Computed values

r²SCAN predicts that Ca2Pd12As7 (calcium palladium arsenide) (space group P-3) has a Pd–As nearest-neighbor distance of 2.47 Å and a Ca–As nearest-neighbor distance of 3.14 Å.

r²SCAN predicts that the Li-Yb-Pt compound LiYb2Pt2 (space group Immm) has a Li–Pt nearest-neighbor distance of 2.57 Å and an Yb–Pt nearest-neighbor distance of 2.94 Å.